First-principles data

Calculations on Sn3S2Se in Immm (-1% biaxial strain in the (100) plane) with PET-OMAD-S (machine-learned potential) yield a mean atomic volume of 24.2 Å3/atom.